Relaxed structures from a DFT study of the reaction Nb(CH3)3Cl2* → Nb(CH3)3Cl* + Cl* on Si-terminated NbSi2(10-12) precovered with 5.2 I per nm²

They can include metastable forms and reference structures, such as a clean host or a free molecule. Learned potentials proposed many of the starting structures, and made any amorphous part.

A slab (I8Nb27Si60), relaxed in rev-vdW-DF2 with the first 45 atoms held:
95
Lattice="14.3393 0 0 -4.658 10.7008 0 0 0 30" pbc="T T F"
Si 10.837 1.617 6
Si 6.56 2.243 6.037
Si -0.275 5.184 6
Si 9.787 5.81 6.037
Si 2.952 8.751 6
Si -1.325 9.377 6.037
Si 13.782 0.504 6.487
Si 2.67 4.071 6.487
Si 5.897 7.638 6.487
Nb 8.364 0.541 6.881
Si 4.105 1.081 6.863
Nb 11.592 4.108 6.881
Si 7.332 4.648 6.863
Nb 0.479 7.674 6.881
Si 10.559 8.215 6.863
Nb 0.284 2.986 7.313
Nb 3.511 6.553 7.313
Nb 6.738 10.12 7.313
Nb 1.702 0.082 7.744
Nb 4.929 3.648 7.744
Nb 8.156 7.215 7.744
Si 9.119 3.031 7.763
Si -1.993 6.598 7.763
Si 1.234 10.165 7.763
Si 12.238 1.901 8.138
Si 1.126 5.468 8.138
Si 4.353 9.035 8.138
Si 6.803 2.023 8.588
Si 2.526 2.649 8.626
Si 10.03 5.59 8.588
Si 5.753 6.216 8.626
Si -1.082 9.157 8.588
Si 8.981 9.783 8.626
Si 9.748 0.911 9.076
Si -1.364 4.478 9.076
Si 1.863 8.045 9.076
Nb 4.331 0.947 9.47
Si 0.071 1.487 9.451
Nb 7.558 4.514 9.47
Si 3.298 5.054 9.451
Nb 10.785 8.081 9.47
Si 6.525 8.621 9.451
Nb 10.589 3.393 9.901
Nb -0.523 6.96 9.901
Nb 2.704 10.526 9.901
Nb 12.008 0.491 10.301
Si 5.053 3.442 10.333
Nb 0.89 4.065 10.288
Si 8.321 7.018 10.304
Nb 4.117 7.642 10.347
Si -2.794 10.554 10.318
Si 8.232 2.298 10.707
Si 11.457 5.863 10.704
Si 0.305 9.415 10.692
Si 4.974 10.214 11.138
Si 12.843 3.063 11.162
Si 5.853 5.97 11.2
Si 1.746 6.659 11.221
Si 9.21 9.58 11.189
Si 2.721 2.441 11.262
Si 5.733 1.364 11.616
Si 9.017 4.855 11.67
Si -2.126 8.418 11.74
Nb 0.284 1.374 12.043
Nb 3.474 4.906 12.076
Nb 6.846 8.578 12.066
Si 2.413 9.044 12.117
Si 10.453 1.927 12.184
Si -0.696 5.436 12.216
Nb 3.39 0.214 12.37
Nb 6.572 3.744 12.401
Nb 9.796 7.341 12.36
Nb 7.98 0.838 12.815
Si 12.259 0.434 12.903
Si 1.128 3.704 12.886
Nb 11.228 4.425 12.869
Nb 0.114 8.049 12.905
Si 7.41 6.14 13.026
Si 4.5 8.201 12.963
Si -3.604 9.829 13.098
Si 4.257 2.565 13.222
Si 8.836 3.173 13.535
Si 1.017 10.515 13.619
Si 1.319 5.881 13.74
Si -2.281 6.814 13.692
Si 13.061 2.769 13.767
Si 5.446 10.361 13.806
I 4.22 6.22 14.633
I 8.264 8.146 14.676
I 10.048 4.172 15.55
I 0.982 8.899 15.654
I 13.423 1.785 16.103
I -2.624 7.705 16.085
I 0.888 5.208 16.17
I 5.411 10.014 16.324
